3C-silicon carbide [F-43m, #216], Va_C-N_C associate, 3C polytype, charge -1, Cs symmetry / PBEsol at r²SCAN's lattice / mean N–Si distance (defect N to 3 Si neighbours): 1.805 Å
bare monoclinic HfO2(-111), one impact of a neutral 25 eV He atom, incident along the normal, on a line that passes 0.80 Å from O 1.2 Å below the top and 1.59 Å from Hf 1.2 Å below the top, slab at 0 K, at the moment of the greatest force on the projectile / r²SCAN molecular dynamics (remark: one trajectory, not a mean) / force on the bombarding species: 44.7 eV/Å / distance from the impinging particle to its closest hafnium neighbor: 1.18 Å / signed depth of the projectile from the uppermost host atom (positive downward): 3.47 Å
low-cristobalite SiO2(101) carrying 4.9 single (Q³) SiOH groups per 100 Å², reaction Zr-O-H* + TiCl4 → Zr-O-TiCl3* + HCl (next cycle's ligand exchange; following O-H* + ZrCl4 → O-ZrCl3* + HCl and then O-ZrCl3* + H2O → O-ZrCl2(OH)* + HCl and then O-ZrCl2(OH)* + H2O → O-ZrCl(OH)2* + HCl and then O-ZrCl(OH)2* + H2O → O-Zr(OH)3* + HCl; the grafted Zr is bonded to one O and one OH of the surface), 1.63 nm² cell / rev-vdW-DF2//r²SCAN+rVV10 (remark: r2SCAN+rVV10 missed its lab check on barriers; other bonds change too) / barrier height ΔE‡ referenced to the adsorbed reactant state: 1.11 eV / energy of the activated complex with the isolated reactants taken as zero: -0.23 eV / backward activation energy from the adsorbed product complex: 0.18 eV / effective activation barrier E_eff (maximum height of any state above any preceding state, desorption included): 1.18 eV
amorphous form of InGaZnO4, O atom (bonded to 2 In, 1 Ga and 1 Zn; 2.52 Å from the defect) at an O vacancy holding one H (charge -1; as H on metal; the missing O was bonded to 1 In, 2 Ga and 1 Zn; nearest metals Ga at 1.5 Å, Zn at 1.7 Å, In at 2.4 Å, Ga at 2.5 Å and Ga at 2.9 Å) / DFT-r2SCAN (remark: such values missed their lab check; a learned potential made the glass; it may ionize in a larger cell; metals trap two of the electrons, and in HSE06 such forms are almost never as stable as charge +1; the sign means little, as η is near 1) / ¹⁷O NMR quadrupolar coupling parameter C_Q: -4.01 MHz / quadrupole asymmetry parameter η: 0.93
monoclinic zirconia [P2_1/c, #14], Ir_Zr, charge 0, spin 1/2, about C1 symmetry, nucleus: Zr with 7 O at 2.06 to 2.32 Å, 3.36 Å from the atom with the most spin / DFT-HSE06 (remark: not checked against measurements) / e²qQ/h (⁹¹Zr): -25.0 MHz / η: 0.33
aqueous hydrolysis of the germanium model compound Ge(OH)2F-GeH3 at the Ge-Ge bond, 3 further explicit waters, in pure water, associative path / LC-ωPBE-D3(BJ)/SMD//B3LYP-D4 (remark: this method missed its lab check; a structure keeps a stray imaginary mode) / Gibbs energy ΔG of the post-reactive complex relative to the reactants at infinite separation (25 °C): 26.1 kJ/mol
non-crystalline Ga-Zn oxide of metal composition Ga:Zn = 2:1, Ga atom (bonded to 4 O; 3.43 Å from the defect) at interstitial H (charge -1; as H on metal; nearest metals Ga at 1.6 Å, Ga at 2.7 Å, Zn at 2.8 Å, Zn at 3.0 Å and Ga at 3.0 Å) / DFT-r2SCAN (remark: such values missed their lab check; a learned potential made the glass; usually not the lowest form at this charge; includes a lasting rearrangement of the glass) / ⁷¹Ga quadrupole coupling constant (C_Q): -14.9 MHz / quadrupole asymmetry parameter η: 0.54
third transition state along the aqueous OH⁻ etching pathway of silicon, modeled as Si-Si bond cleavage in the SiH(SiH3)2-SiH3 cluster, 1 further explicit water, etchant at 1 mol/L, associative path; at this point: H transfer / ωB97M-V/SMD//B3LYP-D4 / intrinsic atomic orbital (IAO) charge on the Si center: 0.69 e / IAO atomic charge on the departing Si atom: -0.03 e
reaction HI* → H* + I* on Mo(110) precovered with 1.7 PhEt per nm², 1.75 nm² cell, PhEt: ethylbenzene / rev-vdW-DF2 (remark: this method missed its lab check on clean surfaces' barriers; the search may have missed a lower arrangement of the layer; the saddle is mainly another motion than the bond's breaking) / activation energy from the adsorbed reactant: 0.03 eV / activation energy of the reverse reaction from the separately adsorbed products: 2.56 eV
wurtzite aluminum nitride, Sc_Al-Ge_Al associate, charge 0, spin 1/2, about C1 symmetry / PBEsol on HSE06 geometries (remark: this charge is never the stable one) / spin population summed over all Al atoms: 0.18 electrons / spin population summed over all Ge atoms: 0.22 electrons / spin population summed over all N atoms: 0.43 electrons / spin population summed over all Sc atoms: 0.18 electrons
Al(N(CH3)2)2(N,N'-dimethylacetamidinate) adsorbed on RuAl(110) with mixed Al–Ru termination, Me-amd: N,N'-dimethylacetamidinate / rev-vdW-DF2 / length of the longest C-H bond within the adsorbed species: 1.17 Å / C–C bond length in the adsorbate: 1.51 Å
the aqueous cleavage of the Zn-O bond of Zn(OH)(H2O)2-OZn(OH)(H2O)2 (a cluster model of an oxide of In, Ga, Zn or Sn, such as IGZO or ITO) by HF2⁻ with NH4⁺, 3 further explicit waters, etchant at 1 mol/L, its parts already together, a path on which the metal first binds the new group / LC-ωPBE-D3(BJ)/SMD//B3LYP-D4 (remark: this method missed its lab check; the change with temperature is unreliable; the metal has fewer neighbors than in many solids, so may react far more easily than its film; the metal may hold too few waters; ωB97M-V's barriers on metals are below measured ones; forms with a further bridge, which can be much lower, were left out) / log10 of the Eyring rate constant per bond (s⁻¹) at 80 °C and 1 M preassociated etchant: 2.6
rutile-phase TiO2 containing 2 Sc in place of Ti and 1 vacant O site per 8 formula units, lowest arrangement found, (110) film clamped to the lattice of MoO2, space group Cm / r²SCAN+rVV10 (remark: not checked against measurements; for one orientation of the dopants; the film keeps a shear from its dopants' order) / in-plane lattice-mismatch strain via basal parameter a (negative if compressive): 4.55 % / in-plane epitaxial strain applied through c (positive for tension): -8.97 %
SiH3N(CH3)2* → SiH2N(CH3)2* + H* on Ni-precovered, Si-terminated NiSi2(111) (15.6 Ni/nm²), 1.15 nm² cell / harmonic transition-state theory on rev-vdW-DF2 (remark: this method missed its lab check on clean surfaces' barriers; may be too fast, as any rise to the separated fragments isn't counted) / log10 of the forward rate constant in s⁻¹ at 200 °C: 7.9 / log10 of the forward rate constant in s⁻¹ at 300 °C: 8.8 / log10 of the forward rate constant in s⁻¹ at 400 °C: 9.5 / log10 of the reactive sticking coefficient at 300 °C: 0.0
(2×1)-reconstructed Si(100) surface with each dimer atom capped by a single H, band of the C-O stretch of O bonded to C and Ir (mixed with the C-C stretch of CH bonded to two C; the higher in wavenumber of 2 such; 2 modes per cell) at the reacting site after the step Si-H* + Ir(acac)3 → Si-Ir(acac)2* + Hacac, 1.2 nm² cell / rev-vdW-DF2 (remark: the product may have lower forms) / intensity-weighted mean harmonic frequency: 1520 1/cm
CO2 adsorbate on Al/Cu-terminated η2-CuAl(001) slab (axes b < c < a) / RPBE//rev-vdW-DF2 (remark: the same calculation in rev-vdW-DF2 missed its lab check on binding energies) / free energy of adsorption with harmonic vibrational contributions at 200 °C and 10 Pa: 0.43 eV / free energy of adsorption with harmonic vibrational contributions at 300 °C and 10 Pa: 0.68 eV / free energy of adsorption with harmonic vibrational contributions at 400 °C and 10 Pa: 0.93 eV
transition state of the gas-phase ligand exchange Ti(N(CH3)2)2Cl2 + Al(CH3)3 → Ti(N(CH3)2)(CH3)Cl2 + Al(N(CH3)2)(CH3)2, singlet path / ωB97X-D3(BJ) / bond-breaking Ti···N distance: 1.86 Å / Ti–N Mayer BO (bond being broken): 1.05 / bond-breaking Al···C distance: 2.92 Å / Al–C Mayer BO (bond being broken): 0.10 / length of the forming Ti–C bond: 2.09 Å / MBO(Ti···C) for the bond being formed: 1.09
cassiterite (tin dioxide), vanadium atom occupying a Sn lattice site, net spin 0 μB at charge +1 and 1 μB at charge 0 / DFT-r2SCAN / generalised configuration coordinate offset ΔQ between the +1 and 0 charge states: 1.45 amu^½ Å / maximum atomic displacement between charge states +1 and 0: 0.09 Å
hafnon (hafnium silicate), H_i-Ti_Hf associate, charge 0, spin 1/2, about C1 symmetry, nucleus: O with 1 Si at 1.62 Å, 1 Ti at 2.14 Å and 1 Hf at 2.23 Å, 2.14 Å from the atom with the most spin / PBEsol on HSE06 geometries (remark: the sign means little, as η is near 1) / nuclear quadrupole coupling constant of ¹⁷O: 2.67 MHz
amorphous In-Zn oxide (In:Zn = 2:1), O atom (bonded to 2 In and 2 Zn; 2.64 Å from the defect) at an O vacancy holding one H (charge +1; as H on metal; the missing O was bonded to 3 In; nearest metals In at 2.0 Å, In at 2.3 Å, In at 2.4 Å, In at 3.1 Å and In at 3.2 Å) / HSE06 on r²SCAN geometries (remark: such values missed their lab check; a learned potential made the glass; the structure isn't a minimum in HSE06) / ¹⁷O NMR quadrupolar coupling parameter C_Q: -2.61 MHz
vacuum-separated Hf0.5Zr0.5O2 (001) slab containing 6 cation planes and constructed from the tetragonal structure (space group P42/nmc), indexed on a 3.6 × 3.6 × 5.2 Å cell, Hf and Zr in alternate planes, with 2 HF taken up on each face per 26 Å² cell / one-shot HSE06 on r²SCAN+rVV10 orbitals and geometries (remark: not checked against measurements; the bare film is only metastable; it may have no barrier to the lower form; only metastable) / reaction energy per HF taken up by the bare film (negative if exothermic): -1.412 eV
breaking of the Si-O bond in Si(C(CH3)3)(OH)2-OSiH3 by HF and H3O⁺ in water (a low-k film or silane monolayer modelled as a cluster), 3 further explicit waters, etchant at 1 mol/L, its parts already together, associative path / ωB97M-V/C-PCM//B3LYP-D4 (remark: this method missed its lab check; in ωB97M-V/SMD it lies below a neighboring minimum, so is no barrier from that side) / ΔG(separated reactants → H-transfer TS3) at 25 °C: 53.6 kJ/mol / relative Gibbs energy of TS4 (Si-O bond breaking, 25 °C, separated reactants set to zero): 47.5 kJ/mol
Si diffusion along the coincidence interface of Al(111) with Ti-terminated TiN(111), matched at 13:12 surface cells, rotated by 16.1°, TiN strained by -1.7% and -1.7% / RPBE (remark: the same calculation in r2SCAN missed its lab check; an idealized interface) / segregation energy referenced to the solute's lowest-energy site in bulk Al (negative values favor segregation): -0.50 eV
polar Pca2₁ phase of HfO2 with 3.12 cat.% Be and compensating vacancies on 1.56% of O sites, clamped to the polar phase's (111) plane at 0% biaxial strain, in its own lowest orientation, one quasi-random Hf31BeO63 cell / HSE06 on r²SCAN+rVV10 geometries (remark: not checked against measurements) / E_HOMO − E_HOMO(polar Pca2_1 film), anion-aligned: 0.00 eV / conduction band minimum relative to that of the polar Pca21 film (aligned at the anions): 0.00 eV
m-HfO2(010) with TiN(001) top and bottom electrodes, Ti atom (bonded to 4 N at 2.00 to 2.09 Å, 1 F at 2.27 Å and 1 O at 2.29 Å; bonded to the added F; in the electrode's outer plane) at F on N's site (in the electrode's outer plane) in a stack / r²SCAN ΔSCF (remark: atoms' shifts narrowly missed their lab check; one small model of the interface; the stack has a lower, rebuilt form) / Ti 2p3/2 BE (vs. E_F, calibrated to one measured line): 454.85 eV / ΔBE of Ti 2p (reference: mean line inside the electrode, defect absent): -0.25 eV
the reaction SiH(CH3)3* → SiH(CH3)2* + CH3* on Ru(0001) precovered with 5.9 CH3 per nm², 1.02 nm² cell / harmonic transition-state theory on RPBE//rev-vdW-DF2 (remark: an adsorbed state may be short-lived; only an estimate, as no saddle converged; may be too fast, as any rise to the separated fragments isn't counted; the reactant is unbound in this method, so this means little) / log10 of the forward rate constant in s⁻¹ at 200 °C: -3.3 / log10 of the forward rate constant in s⁻¹ at 300 °C: -0.9 / log10 of the forward rate constant in s⁻¹ at 400 °C: 0.9
single H trapped at an O vacancy in amorphous In–Si–O with an In:Si cation ratio of 14:1, mean over 4 sites with 4 In around the site / DFT-HSE06 (remark: a learned potential made the glass; not checked against measurements; the RPA puts such levels lower in energy; some of its traps are shallow in r2SCAN, and may ionise in a larger cell; leaves out sites that trap nothing; at some sites another trap is over 1 eV lower) / energy of the conduction band minimum relative to the (+1/-1) transition level, after any downhill hop at each charge: -1.47 eV
reaction Pt(CH3)2(CO)2* → Pt(CH3)2(CO)* + CO* on Si-terminated PtSi(011) (axes b < a < c) precovered with 3.8 N(CH3)2 per nm², 1.58 nm² cell / RPBE//rev-vdW-DF2 (remark: the reactant is unbound in this method, so this means little) / activation energy from the adsorbed reactant: 0.51 eV
β-ZrF4(100) with one added ZrF4 unit, ligand transfer F* + Si(CH3)4 → CH3* + SiF(CH3)3, which hands CH3 to the added Zr atom (originally bonded to 6 F), 1.54 nm² cell / r²SCAN+rVV10 / q_TS(Zr) of the reacting atom (Bader): 2.77 e / q_TS(F) of the reacting atom (Bader): -0.80 e / q_TS(Si) of the reacting atom (Bader): 2.88 e / q_TS(C) of the reacting atom (Bader): -0.57 e
initially bare Ir(111), after adsorbing 5.2 O per nm², reaction O(g) → O(surface), 0.76 nm² cell / r²SCAN+rVV10 (remark: this method missed its lab check) / avg. reaction energy, zero to current coverage: -4.73 eV
RP-structured Ba4Zr3O10, (001) film at 0% biaxial strain, space group Cmce, the ideal Ruddlesden-Popper cell's axes a ≤ b, single domain at 0 K and fixed strain / DFT (LDA) (remark: not checked against measurements; its symmetry isn't settled) / mean static dielectric constant ε_0: 42.0 / out-of-plane static dielectric constant: 28.2 / static k-value in the a direction: 49.0 / static dielectric tensor component ε_bb: 49.0 / static k value in the c direction: 28.2
arsenic-doped γ-InSe, R3m, with As substituting for 3.12% of the Se atoms (5.3×10²⁰ /cm³), bulk layered crystal, periodic array of neutral dopants, site beside 3 In (in its layer's lower half, along z), at the undoped r2SCAN+rVV10 lattice, site symmetry 3m, no spin-orbit coupling / TASK on r²SCAN+rVV10 geometries (remark: the same calculation in HSE06 missed its lab check; another form is close in energy, and other methods may prefer it) / energy upshift ΔE of the fundamental absorption edge: 0.467 eV